{"compound": "wurtzite ZnO", "space_group": "P63mc", "system": "Ag on Zn's site next to In on Zn's site, charge +1, spin 1/2, about C1 symmetry, nucleus: Zn with 4 O at 1.96 to 1.99 Å, 3.06 Å from the atom with the most spin", "method": "HSE06", "remark": "the isotropic part lacks core polarization", "⁶⁷Zn isotropic hyperfine interaction A_iso [MHz]": -5.82, "⁶⁷Zn dipolar hyperfine coupling T (A∥ = a_iso + 2T) [MHz]": 0.75}